hydroxylated monoclinic HfO2 (-111) facet with 2.3 terminal OH and 2.3 μ-OH groups per nm², Hf atom (in C13H17Hf; bonded to 11 C, and to O of the surface) of the adsorbed product of the step O-H* + Hf(MeCp)2Me(OMe) → O-Hf(MeCp)2Me* + MeOH, coverage 0.76 per nm²
functional: r2SCAN+rVV10
remark: the product may have lower forms
shortest Hf–C bond length: 2.27 angstrom
maximum Hf–C bond length: 2.61 angstrom
adsorbate–substrate bond distance d(Hf–O): 1.95 angstrom
z − z(top heavy atom of the adsorbate-free surface): 1.9 angstrom